| formula | system | method | remark | adsorption energy for molecular (undissociated) adsorption, negative if favorable [eV] |
|---|---|---|---|---|
| clean (111) facet of Cu | pyridine adsorbed, 0.88 nm² supercell | r²SCAN+rVV10 | - | -0.98 |
| a-SiO2 (4.1 OH/nm²) | bis(ethylcyclopentadienyl)ruthenium adsorbed on a full inhibitor layer of (diethylamino)trimethylsilane (bound by SiMe3(NEt2) + H* → SiC3H9* + C4H11N; 2.8 per nm²), less one molecule per cell,, 1.45 nm² supercell | r²SCAN+rVV10 | not checked against measurements; one patch of a glass that a learned potential made; the slab has a lower form | -0.82 |
| amorphous MoO3 with an OH density of 4.1 nm⁻², as a model of native Mo oxide | MoO2Cl2 adsorbed on a full inhibitor layer of aniline (bound by aniline + OH* → C6H6N* + H2O; 2.7 per nm²), less one molecule per cell,, 1.46 nm² supercell | optB88-vdW//r²SCAN+rVV10 | not checked against measurements; a structure isn't fully relaxed; one patch of a glass that a learned potential made | -1.14 |
| clean (110) facet of Mo | hexafluoroacetylacetone (enol) adsorbed, 1.12 nm² supercell | r²SCAN+rVV10 | - | -3.65 |
| amorphous Si3N4 surface with 4.3 NH2 nm⁻² and 4.3 NH nm⁻² | SiHCl3 adsorbed, 1.16 nm² supercell | ωB97M-V//r²SCAN+rVV10 | not checked against measurements; includes a surface proton's move; one patch of a glass that a learned potential made; the slab has a lower form | -0.95 |
| amorphous HfO2 with 6.7 OH per nm² | BCl3 adsorbed, 1.19 nm² cell | HSE06-D3(BJ)//r²SCAN+rVV10 | not checked against measurements; includes a surface proton's move; one patch of a glass that a learned potential made | -2.40 |
| amorphous Al2O3 with 7.2 OH per nm² | Mo(C6H6)2 adsorbed on a full inhibitor layer of acetic acid (bound by AcOH + OH* → C2H3O2* + H2O; 5.4 per nm²), less one molecule per cell,, 1.11 nm² cell | HSE06-D3(BJ)//r²SCAN+rVV10 | not checked against measurements; a structure isn't fully relaxed; one patch of a glass that a learned potential made; the reference layer relaxed to a lower form; the slab has a lower form | -0.79 |
| TiN (100), bare | WCl5 adsorbed on a full inhibitor layer of acetylacetone (enol) (bound by Hacac → C5H7O2* + ½ H2; 3.4 per nm²), 1.78 nm² supercell | rev-vdW-DF2//r²SCAN+rVV10 | not checked against measurements; the adsorbed precursor is ionized, so this holds only at about one per cell | -1.40 |
| clean (0001) facet of Ru | RuO4 adsorbed on a full inhibitor layer of trimethoxy(propyl)silane (bound by Si(nPr)(OMe)3 → SiC6H15O3* + ½ H2; 1.9 per nm²), less one molecule per cell,, 1.57 nm² supercell | rev-vdW-DF2//r²SCAN+rVV10 | not checked against measurements; its electronic state is in doubt | -4.20 |
| clean (110) facet of W | bis(tert-butylimido)bis(dimethylamido)molybdenum adsorbed on a full inhibitor layer of ethanol (bound by EtOH → C2H5O* + ½ H2; 6.7 per nm²), 1.48 nm² supercell | rev-vdW-DF2//r²SCAN+rVV10 | not checked against measurements | -0.71 |